DFT results

the intermediate in the aqueous cleavage of the Si-H bond of SiH(GeH3)F-H (a cluster model of SiGe) by HF, 3 further explicit waters, etchant at 1 mol/L, associative path; at this point: adduct | B3LYP-D4/C-PCM | silicon–hydrogen separation along the bond to the leaving group: 1.485 Å
the gas-phase dissociation ReO(OH) → Re(OH) + O | PBE0-D3(BJ)//ωB97X-D3(BJ) (remark: not checked against measurements) | bond dissociation energy at 0 K: 6.65 eV
a-SiO2, surface OH number density = 4.1 per nm², etch step (*O)2Si(OH)2 + H2O(g) + H2O(g) → (*O)Si(OH)3 + *OH + H2O(g) (H2O breaking the Si-O back bond, with a second H2O as the proton's relay), Si site with initial Si–O bond lengths of 1.60, 1.63, 1.64 and 1.64 Å, cell area 1.45 nm² | rev-vdW-DF2//r2SCAN+rVV10 (remark: r2SCAN+rVV10 missed its lab check on barriers; a higher saddle may lie on the way; one patch of a glass that a learned potential made; one site of one small amorphous model; the surface is metastable, as it has a lower form) | forward activation barrier starting from the adsorbed reactant: 1.17 eV | energy of the TS referenced to the separated reactants: -0.08 eV
reaction Co(iPr-amd)2* → Co(iPr-amd)* + iPr-amd* on Co/Si-terminated CoSi(100), iPr-amd: N,N'-diisopropylacetamidinate | harmonic transition-state theory on r2SCAN+rVV10//rev-vdW-DF2 (remark: the same calculation in rev-vdW-DF2 missed its lab check on barriers; the energy of spin polarization is rev-vdW-DF2's; may be off by tenths of an eV, from the treatment of spin; may be bound too weakly, as this method favours another spin; the barrier may be far too high, as the path may not begin at the reactant's lowest pose; only an estimate, as no saddle converged; the slab's lower magnetic state isn't used) | log10 of the backward rate constant in site⁻¹ s⁻¹ at 300 °C and unit coverages: -9.0
a-InGaZnO4 (cooling rate 3 K/ps), O atom (bonded to 2 Ga and 1 Zn; to 2 Ga and 2 Zn without the defect; 3.65 Å from the defect) at an O vacancy holding two H (charge +2; as one H on metal and a hydroxyl; the missing O was bonded to 3 Ga; nearest metals Ga at 1.6 Å, Ga at 2.1 Å, Ga at 2.7 Å, Ga at 2.9 Å and In at 3.4 Å) | r2SCAN (remark: such values missed their lab check; a learned potential made the glass; includes a lasting rearrangement of the glass) | ¹⁷O quadrupole coupling C_Q (eQV_zz/h): 5.84 MHz | electric-field-gradient (EFG) asymmetry η: 0.23
Al_Si in δ-Ni2Si(100) (Ni termination, depth 3.1 Å), lattice parameters b < a < c | RPBE on rescaled rev-vdW-DF2 geometries (remark: the same calculation in rev-vdW-DF2 missed its lab check on pure metals; the clean slab may be magnetic) | substitutional energy of Al at the Si site (μ_Al and μ_Si from the pure solids): 0.19 eV
substitutional F at the O site in a-InGaZnO with In:Ga:Zn = 3:1:2, O site originally coordinated by Ga (1.90 Å) and two In (2.04 and 2.20 Å) | r2SCAN (remark: a learned potential made the glass; not checked against measurements; one site in one model; in a larger cell the conduction band may take its electrons) | charge-state transition level (−/+) under the CBM: -1.08 eV
o-ZrO2 (Pca2₁, polar), (101) film, +3% biaxial strain, single domain, axis 1 = long axis, axis 3 ∥ P (fluorite reference) | r2SCAN+rVV10 (remark: not checked against measurements; functionals disagree widely) | clamped-film piezoelectric coefficient d33,f along the film normal: -2.03 pm/V
Mo–Hg pair (neutral atoms, isolated), lowest state identified, atoms colliding head-on, vs. initial relative kinetic energy | scalar-relativistic r2SCAN (remark: not checked against measurements) | distance of closest approach at 1000 eV: 0.738 Å | distance of closest approach at 3000 eV: 0.539 Å
bare W(110) surface, reaction Hf(NMe2)4 → C8H23HfN4* + H* (by C-H scission; Hf(NMe2)4 = tetrakis(dimethylamido)hafnium) at a full inhibitor layer of CF3COOH (bound by CF3COOH → C2OF3* + O* + ½ H2; 3.4 per nm²), supercell area of 1.48 nm² | r2SCAN+rVV10 (remark: not checked against measurements; a product has no bond to the surface, and might desorb) | E(adsorbed products) − E(separated reactants): -1.92 eV
surface decomposition of Al(C2H5)3Br* to Al(C2H5)3* + Br* on the Al termination of Al3Ta(110) | r2SCAN+rVV10//rev-vdW-DF2 (remark: the same calculation in rev-vdW-DF2 missed its lab check; the barrier may be too low, as DFT didn't follow the whole path) | barrier height from the adsorbed reactant to the transition state: 0.46 eV
bare (010) surface of NiSi (space group Pnma, b < a and b < c), surface Si atom (bonded to 4 Ni and Si, and to O of the adsorbate; 0.1 Å below the adsorbate-free surface's top heavy atom; one of 2 alike) beside intact adsorbed hexafluoroacetylacetone (enol), coverage = 0.89/nm2 | r2SCAN on r2SCAN+rVV10 geometries (remark: the thin slab distorts; the surface is metastable, as it has a lower form) | net Bader charge of the silicon atom in the ground state: 0.83 e | Bader charge on Si in the core-hole state, including the charge of the hole: 0.13 e | range (max − min) of Si 2p3/2 shifts over like atoms in the initial-state approximation: 0.09 eV
antipolar Pbca polymorph of Hf0.5Zr0.5O2 co-substituted with lanthanum (6.25% of metal sites) and gallium (6.25% of metal sites) and compensated by oxygen vacancies (3.12% of oxygen sites), zero stress, one Hf14Zr14La2Ga2O62 special quasirandom structure (SQS) | PBEsol (remark: not checked against measurements) | smallest pseudocubic lattice constant: 5.050 Å | intermediate pseudocubic lattice parameter: 5.113 Å | longest pseudocubic lattice constant: 5.205 Å
P6₃mc phase of GaN with 1.39% of its gallium atoms replaced by germanium (6.1×10²⁰ cm⁻³), neutral dopants in a periodic supercell, undoped r2SCAN lattice parameters, without SOC | LAK on r2SCAN geometries (remark: not checked against measurements) | shift of the lowest VBM sublevel (doped − undoped): -0.342 eV | spectral weight w of the lowest-lying state split from the VB edge: 8 % | energy shift upon doping of the second-lowest component of the split valence band maximum: -0.004 eV | Bloch spectral weight of the second level of the split VBM in order of increasing energy: 91 %
amorphous In-Ga oxide (In:Ga = 3:1), In atom (bonded to 6 O; 3.88 Å from the defect) at an O vacancy (charge +2; the missing O was bonded to 4 In and 1 Ga; nearest metals Ga at 2.2 Å, In at 2.2 Å, In at 2.4 Å, In at 2.5 Å and In at 2.6 Å) | HSE06 on r2SCAN geometries (remark: such values missed their lab check, which had only other elements; a learned potential made the glass; includes a lasting rearrangement of the glass) | ¹¹⁵In NMR quadrupolar coupling parameter C_Q: 241 MHz
the aqueous cleavage of the Si-O bond of Si(OH)2-O in the ring Si(OH)2O(Si(OH)2O)3 (a cluster model of SiO2) by HF, 3 further explicit waters, etchant at 1 mol/L, associative path | r2SCAN-D4/SMD//B3LYP-D4 (remark: this method missed its lab check; the change with temperature is unreliable) | log10(k_Eyring/s⁻¹) per bond at 80 °C with 1 mol/L etchant: 4.5
rutile TiO2 with 1 Gd for Ti and 1 Ta for Ti in 8 formula units, lowest arrangement found, stress-free, space group P1, the ideal rutile cell's axes a ≤ b, single domain at 0 K and fixed strain | LDA (remark: the same calculation in r2SCAN+rVV10 missed its lab check; the cell is polar, so this may be a frozen ferroelectric's response; undoped rutile TiO2 comes out much too soft) | static relative permittivity εr (lowest principal value): 75.6 | intermediate principal component of the diagonalized static dielectric tensor: 97.2 | static dielectric constant κ along the highest-permittivity principal axis: 115
a-InGaZnO (In:Ga:Zn = 1:3:2), O atom (neighbours Ga at 1.92 Å (which has 4 O), Ga at 1.93 Å (4 O), In at 2.14 Å (5 O); 2.51 Å from the defect) at an O vacancy (charge +2; the missing O was bonded to 1 In and 3 Ga; nearest metals Ga at 2.2 Å, In at 2.3 Å, Ga at 2.5 Å, Ga at 2.6 Å and Ga at 3.0 Å), spectrum broadened by 1 eV, photon energies calibrated using the experimental ZnO peak | LAK with a full core hole on r2SCAN geometries (remark: such values missed their lab check; a learned potential made the glass) | O K-edge XANES onset energy at σ = 0.25 Mb: 531.97 eV | spectral centroid Ec of the oxygen K-edge absorption in the range 528 to 548 eV: 538.31 eV | O K-edge XANES peak energy (peak 1 of 4): 533.6 eV | E_peak (O K-edge XAS, 2nd of 4 peaks): 538.3 eV | O K-edge photoabsorption peak location (no. 3 of 4): 544.0 eV | position of the 4th of 4 absorption peaks at the O K edge: 546.6 eV
single Ni atom on freestanding pristine monolayer 1H-MoSe2, as adsorbed, periodic sheet model with 81 atoms | r2SCAN+rVV10 | absolute HOMO level on the vacuum scale, atom side: -5.33 eV | lowest unoccupied molecular orbital (LUMO) energy with respect to the vacuum on the atom's side of the sheet: -3.90 eV
bond cleavage in gaseous C2F⁻ yielding CF⁻ and a neutral C atom, parent molecule: fluoroethynyl radical | ωB97M-V//ωB97X-D3(BJ) (remark: not checked against measurements) | 0 K dissociation energy: 7.94 eV
tetragonal (P42/nmc) phase of Hf0.5Zr0.5O2 doped with Sb on 6.25% of cation sites, with 1.56% of the O sites vacant for charge compensation, zero stress, one Hf15Zr15Sb2O63 special quasirandom structure (SQS) | r2SCAN (remark: not checked against measurements; the tetragonal cell is distorted, and is tetragonal only on average) | smallest pseudocubic lattice constant: 5.097 Å | intermediate pseudocubic lattice parameter: 5.108 Å | longest pseudocubic lattice constant: 5.234 Å
polar orthorhombic Hf0.5Zr0.5O2(111) thin film (space group Pca2_1) with rhodium (111) top and bottom electrodes shorted together, 6 cation planes thick, ordered alloy, fcc Rh strained to fit the film, abrupt single-domain model, polarization counted from cubic fluorite, polarized from bottom to top, with one O vacancy just above cation plane 1 from the bottom (by its place in the cubic fluorite), on a site that is fourfold in the bulk, one per 45 Å², neutral cell | PBEsol on r2SCAN+rVV10 geometries (remark: not checked against measurements) | vacancy formation energy E_f (O2 reference at 0 K, no correction): 3.84 eV
nitrided SiO2 on (110) silicon, Si atom (bonded to 3 Si at 2.33 to 2.35 Å; 0.0 Å from the defect's centre; 1.0 Å into the Si from the interface) at a Si dangling bond (backed by three Si, a centre of the Pb family) (charge 0; spin moment 1 μB; 1.0 Å into the Si from the interface) in a stack | HSE06 (remark: one small model of the interface) | q_IAO(Si) in the ground state: -0.08 e
hydroxylated m-HfO2(001) [7.6 bridging OH nm⁻²], etch step *Hf + *OH + HF(g) + H2O(g) → *Hf-F + H2O(g) + H2O(g) (HF turning OH into H2O, with H2O as the proton's relay), cell area 1.06 nm² | r2SCAN+rVV10 | O-Hf distance at the transition state, a bond that the reaction breaks, longer of two: 2.29 Å | lower bound on the imaginary frequency of the first-order saddle point: 148 cm-1